First-principles data

Q: What does PBEsol+D3(BJ) give for Zn2BeSeTe2 (#44)?
A: The computed min. direct gap is 1.527 eV.

Q: What does SevenNet-0 (machine-learned potential) give for Sn3SrBa2O9 (#123)?
A: The average volume per atom is 14.4 Å³/atom.

Q: What does HSE06 give for AlMo2Nb3 (#123)?
A: The computed energy gap is 0.00 eV.

Q: What does PET-OMat-S (machine-learned potential) give for SbPSe (P4/nmm) (remark: without LO-TO splitting)?
A: The highest-frequency Γ mode without LO–TO splitting is 166 cm-1.

Task: estimate the PBEsol result for MgBaC2N4 (#166).
Answer: crystallographic density Dx 3.337 g/cm^3, average nearest-neighbour interatomic distance 1.555 Å, a-axis length 3.689 Å, lattice parameter c 30.62 Å and average of the 6 shortest interatomic distances from the Ba site 2.666 Å

Q: What does optB88-vdW give for Zn2Na2AsP (#115)?
A: The Hill-averaged shear modulus GH is 20.98 GPa, the E_VRH is 55.87 GPa, the elastic stiffness coefficient c11 is 87.49 GPa, the elastic stiffness coefficient c12 is 51.94 GPa, the elastic stiffness coefficient c13 is 29.73 GPa and the elastic stiffness coefficient c33 is 100.5 GPa.

Q: What does PET-OMAD-S (machine-learned potential) give for AuAgCa2As2 (#51)?
A: The relative energy vs. P-6m2 ordering is 3.448 meV per atom.

Q: What does r2SCAN-L give for Cu2Pt3Mo (#123) ((001) in-plane biaxial strain of -1%) (remark: doubtful)?
A: The density of electronic states g(E) within roughly 0.2 eV on either side of the Fermi level is 0.598 states/eV per atom.

Task: estimate the r2SCAN result for wurtzite MgSe (P63mc) (-2.25% uniaxial strain along [11-20]).
Answer: average volume per atom 26.0 Å³/atom

Task: estimate the MN12-SX result for AlSe (#58).
Answer: strong-absorption onset (α = 10 μm⁻¹) 3.381 eV, optical reflectivity at a wavelength of 589 nm 21.56 %, index of refraction n for 589 nm light 2.734, absorption index k at 589 nm 0.000, index of refraction n for 193 nm light 2.535 and absorption index k at 193 nm 2.385

Q: What does MN12-L give for Nb2Ta2CN3 (#8)?
A: The density of electronic states g(E) within roughly 0.2 eV on either side of the Fermi level is 0.305 states/eV per atom.

Q: What does PBEsol give for GaAgSeSO8 (#8)?
A: The strong-absorption onset (α = 10 μm⁻¹) is 4.103 eV, the optical reflectivity at a wavelength of 589 nm is 11.77 %, the index of refraction n for 589 nm light is 2.041, the absorption index k at 589 nm is 0.073, the index of refraction n for 193 nm light is 2.043 and the absorption index k at 193 nm is 0.455.

Q: What does PBEsol give for BaRa2In3Si3H3 (R3)?
A: The conduction-band effective mass is 0.27 m₀.

Task: estimate the HSE06 result for Hf2Al2O7 (#12).
Answer: computed min. direct gap 5.323 eV

Task: estimate the r2SCAN result for GaB4N3P2 (#160).
Answer: computed min. direct gap 0.949 eV

Task: estimate the r2SCAN result for Ta2O5 (#12) (+4.5% shear, axes [001] and [010]) (remark: doubtful: it relaxed to a cell whose proportions differ from the given one's by over 8%).
Answer: median energy of optical excitations 7.910 eV, energy difference ΔE with respect to the unstrained lattice 2.444 meV per atom and tangential stress 0.997 GPa

Task: estimate the MACE-MPA-0 (machine-learned potential) result for HfNbTi2Si4 (#47).
Answer: lowest optical phonon frequency at Γ (imaginary shown as negative) -93.97 cm-1

Q: What does PBEsol give for Zr2Ni4ZnAl (P-3m1)?
A: The incompressibility is 162 GPa.

Q: What does rVV10 give for C2H4S2 (#33)?
A: The average volume per atom is 13.5 Å³/atom.

Q: What does LDA give for HgTe (#164)?
A: The density of electronic states g(E) within roughly 0.2 eV on either side of the Fermi level is 0.118 states/eV per atom, the elastic stiffness coefficient c11 is 53.89 GPa, the elastic stiffness coefficient c12 is 28.61 GPa, the elastic stiffness coefficient c13 is 29.05 GPa, the elastic stiffness coefficient c33 is 83.49 GPa and the elastic stiffness coefficient c44 is -1.07 GPa.

Task: estimate the r2SCAN result for Be2SnPbP4 (I-4).
Answer: conduction-band effective mass 0.31 m₀

Task: estimate the r2SCAN result for Al4ZrGeO10 (Amm2).
Answer: average volume per atom 10.5 Å³/atom

Task: estimate the r2SCAN result for ZnHg2MgTe4 (#25) (-1% uniaxial strain parallel to [001]).
Answer: conduction-band effective mass 0.07 m₀

Q: What does HSE06 give for ordered Au3In0.5Al0.5 (#123)?
A: The average volume per atom is 17.7 Å³/atom.